{"compound": "m-HfO2", "system": "pair made of an oxygen-site vacancy and substitutional barium on the hafnium site, charge -2, on the O site with 3 Hf at 2.04 to 2.14 Å, atom: Ba with 8 O at 2.39 to 3.37 Å, part of the defect", "method": "r2SCAN ΔSCF", "remark": "such values missed their lab check, which had only other elements", "ΔEB(Ba 3d) relative to Ba_Hf (q = -2) [eV]": 0.04, "initial-state contribution to the Ba 3d core-level shift relative to substitutional Ba on the Hf site in charge state -2 [eV]": 0.38, "final-state component of the Ba 3d CLS (vs. Ba_Hf with q = -2) [eV]": -0.34}